Simulation summary

With r²SCAN, we obtain for Rh2CrCa (P4/mmm) (pressure: 6 GPa) a DOS within ~0.2 eV of E_F of 0.633 states/eV per atom, a mean Fermi speed of 4.207 10⁵ m/s, a spin polarisation near the Fermi level of 29.91 %, a max. atomic spin moment m_s of 2.599 μ_B and a m_L (most magnetic element) of 0.012 μ_B. Calculations on PdErAs (F-43m) (same cell size and shape as ErPdSb) with PBEsol+SOC yield a DOS within ~0.2 eV of E_F of 2.586 states/eV per atom, a max. atomic spin moment m_s of 2.455 μ_B and a largest orbital moment magnitude on any atom of 3.394 μ_B. Calculations on Ir6MoNb (P-6m2) (+0.8% [1-100] uniaxial strain) with r²SCAN (remark: doubtful: the average over energy may be far from the value at the Fermi level itself, and can even change the other way) yield a DOS within ~0.2 eV of E_F of 0.468 states/eV per atom. With r²SCAN, we obtain for Cu5Rh (R32) a DOS within ~0.2 eV of E_F of 0.430 states/eV per atom. Calculations on Pd5Eu (P6/mmm) (biaxially strained by +1% in the (0001) plane, cell otherwise fixed) with PBEsol yield a DOS within ~0.2 eV of E_F of 2.729 states/eV per atom, a spin polarisation near the Fermi level of 67.18 %, a max. atomic spin moment m_s of 6.412 μ_B, a strain-induced change in total energy of 3.089 meV/atom and an avg. in-plane stress (+ = tension) of 2.895 GPa. With SCAN, we obtain for Lu2SiSe (R-3m) a DOS within ~0.2 eV of E_F of 0.162 states/eV per atom and a mean Fermi speed of 5.771 10⁵ m/s. With SOGGA, we obtain for Ag5Ta (C2/m) a DOS within ~0.2 eV of E_F of 0.392 states/eV per atom. Calculations on Sn2AuSr (Cmcm) (+1% [100] uniaxial strain) with vdW-DF-cx yield a DOS within ~0.2 eV of E_F of 0.350 states/eV per atom. Calculations on Co3Cr (P6_3/mmc) with r²SCAN yield a DOS within ~0.2 eV of E_F of 1.176 states/eV per atom. With r2SCAN+rVV10, we obtain for Al5NiCoTa (Pmm2) a DOS within ~0.2 eV of E_F of 0.438 states/eV per atom. With vdW-DF-C09, we obtain for cubic PbBaO3 (Pm-3m) a DOS within ~0.2 eV of E_F of 0.454 states/eV per atom. Calculations on NiTaB (Cmcm) (pressure: 2 GPa) with optB88-vdW yield a DOS within ~0.2 eV of E_F of 0.341 states/eV per atom. Calculations on Pt5Ni4 (C2/m) with mBEEF yield a DOS within ~0.2 eV of E_F of 1.033 states/eV per atom, a spin polarisation near the Fermi level of -51.64 % and a max. atomic spin moment m_s of 0.977 μ_B. Calculations on BiZnSbO (P4/nmm) (on the lattice of YZnSbO) with PBEsol yield a DOS within ~0.2 eV of E_F of 0.160 states/eV per atom. Calculations on Sb3Te4 (R-3m) (pressure: 4.5 GPa) with r2SCAN+D3(BJ) yield a DOS within ~0.2 eV of E_F of 0.439 states/eV per atom. With HSE06, we obtain for hexagonal MoP a DOS within ~0.2 eV of E_F of 0.289 states/eV per atom and a mean Fermi speed of 7.854 10⁵ m/s.